Calculated properties

MgInCr4Se8 (F-43m)
functional: r²SCAN
N_5s(EF) of In in states/(eV·In atom): 0.30
N_5p(EF) of In in states/(eV·In atom): 0.21
N_3d(EF) of Cr in states/(eV·Cr atom): 0.81
N_4p(EF) of Se in states/(eV·Se atom): 0.18

C₁₂H₁₄N₂OS (P-1, triclinic)
functional: r2SCAN+rVV10
mean atomic volume: 9.2 A^3/atom

Ba2SrAu (Cmcm)
functional: r²SCAN
ħω_p: 2.12 eV
rms band velocity at the Fermi level: 2.92 ×10⁵ m/s
ρ0 × λ: 34.6 ×10⁻¹⁶ Ω m²
lowest plasma frequency ωp: 1.89 eV
maximum plasma frequency: 2.26 eV
resistivity scaling figure of merit ρλ for the best axis: 29.0 ×10⁻¹⁶ Ω m²

Fe3InSnS2 (R-3m)
functional: r²SCAN
occupied Sn 5s band center relative to the Fermi level: -7.67 eV
5p-projected electron count per Sn site in the occupied bands: 2.6
occupied Sn 5p band center relative to the Fermi level: -3.66 eV
3p-projected electron count per S site in the occupied bands: 4.6
occupied S 3p band center relative to the Fermi level: -4.54 eV

BaAgScSe₃ (P2₁/m, monoclinic)
functional: r2SCAN+rVV10
modulus of elasticity in shear: 25.3 GPa
Young's modulus E: 64.9 GPa
transverse contraction ratio: 0.28
crystal density: 5.71 g cm⁻³
bulk modulus (K): 48.0 GPa
AU: 1.4

Cs₃LaY₂Se₆ (C2/m, monoclinic)
functional: r2SCAN+rVV10
DOS effective mass md* of the conduction band: 1.2 m₀
CB effective density of states at 300 K: 3.4e+19 cm^-3
energy difference between the first and second conduction bands: 0.44 eV
mh*: 0.95 m₀
m*_DOS,h: 1.7 m₀
valence-band effective DOS at 300 K: 5.5e+19 cm^-3

Zn2GaTe4 (I-42m)
functional: r2SCAN+rVV10
nearest-neighbour bond length d(Zn–Te): 2.62 angstrom
nearest-neighbour bond length d(Ga–Te): 2.63 angstrom

Sr₈NiAg₂ (C2/m, monoclinic)
functional: r2SCAN+rVV10
Ag–Ag nearest-neighbor distance: 2.86 angstrom
nearest-neighbour bond length d(Sr–Ni): 2.87 angstrom
nearest-neighbour bond length d(Sr–Ag): 3.20 angstrom